Task: estimate the r²SCAN result for the (210) surface plane of C4La2Mg (P4/mbm, tetragonal).
Answer: electron work function 2.36 eV

Q: What does r²SCAN give for the (111) surface plane of Co6CuGaNi8 (I4/mmm, tetragonal)?
A: The electron work function is 4.93 eV.

Task: estimate the r²SCAN result for the (11-20) surface of C14 WBe2 (P63/mmc).
Answer: electron work function 4.89 eV

Q: What does r²SCAN give for the (01-12) surface plane of MoV2 (P-3m1, trigonal)?
A: The electron work function is 4.37 eV.

Q: What does r²SCAN give for the (010) surface of Ir2GeSiP2 (Pm)?
A: The electron work function is 4.89 eV.

Task: estimate the GGA-PBEsol result for the (151) surface of BaCu4Te2 (Cmmm).
Answer: electron work function 3.66 eV

Q: What does r²SCAN give for the (001) surface of Ru2VSi (P4/mmm)?
A: The electron work function is 4.98 eV.

Q: What does r²SCAN+rVV10 give for the (0001) surface of CsKAs (R-3m)?
A: The electron work function is 1.71 eV.

Q: What does r²SCAN give for the (10-14) surface plane of MoP2Ru (P63/mmc, hexagonal)?
A: The electron work function is 4.99 eV.

Task: estimate the r²SCAN result for the (211) surface plane of V3W (Pm-3n, cubic).
Answer: electron work function 4.31 eV

Task: estimate the GGA-PBEsol result for the (101) surface plane of H2IrMg (P4/mmm, tetragonal).
Answer: electron work function 4.41 eV

Task: estimate the r²SCAN result for the (111) surface of NiGe4As2 (Pnma) (no spin).
Answer: electron work function 4.76 eV

Task: estimate the r²SCAN result for the (101) surface of HfTaCo (P4/mbm) (no spin).
Answer: electron work function 4.06 eV

Task: estimate the r²SCAN+rVV10 result for the (110) surface plane of GaHfSb (Fdd2, orthorhombic).
Answer: electron work function 4.33 eV

Q: What does r²SCAN+rVV10 give for the (210) surface plane of AlSc2Tc (Fm-3m, cubic)?
A: The electron work function is 3.59 eV.

Q: What does r²SCAN give for the (01-15) surface of SnBi2Sb2 (P-3m1)?
A: The electron work function is 4.22 eV.